When rupture of the silicon–carbon bond of the low-k organosilicate model compound SiF$_3$-CH$_3$ by the HF$_2$⁻ anion in an aqueous medium (associative pathway, 3 additional explicit waters, etchant concentration 1 mol/L) is calculated with DLPNO-CCSD(T)/CBS//B3LYP-D4 plus ωB97M-V/SMD solvation (remark: this method missed its lab check), the complexation free energy at 25 °C (reactant complex minus separated reactants) is 29.8 kJ/mol, the activation free energy from the separated reactants to the first transition state (Si–F bond formation) at 25 °C is 31.9 kJ/mol, the Gibbs free energy at 25 °C of adduct intermediate Int1 referenced to the infinitely separated reactants is 11.4 kJ/mol, the ΔG‡ of TS2 (Si–F bond making with H transfer, 25 °C) measured from the separated reactants is 41.5 kJ/mol, the Gibbs free energy of the second intermediate (adduct) relative to the separated reactants at 25 °C is 40.7 kJ/mol and the Gibbs energy of the third transition state relative to the separated reactants (Si-C breaks and 2 H transfers, 25 °C) is 120.2 kJ/mol.
When hydroxylated MgO(111), with 13.1 bridging OH per nm², after adsorbing 8.7 HF per nm² (0.92 nm² cell) is calculated with HSE06//r2SCAN+rVV10 (remark: a rebuilt layer, which a real surface needn't reach), the E$_v$ of the slab's upper half relative to E$_{vac}$ is -7.98 eV.
When H_i in a-In-Ga-Zn-O (In:Ga:Zn = 2:3:1) (structure 3, 174 atoms per cell) is calculated with DD-PBE0 (remark: a learned potential made the glass; the activation energy is too high, to judge by measurements), the long-range migration barrier from the lowest-energy site, charge state +1 is 1.31 eV.
When the reaction nPrCOOH → C4H7O2* + H* (by O-H scission, with the H going to the surface's N; nPrCOOH = butanoic acid) on clean TiN(100) surface (supercell area of 1.16 nm²) is calculated with rev-vdW-DF2//r2SCAN+rVV10 (remark: not checked against measurements), the energy of the adsorbed products relative to the separated reactants is -1.62 eV.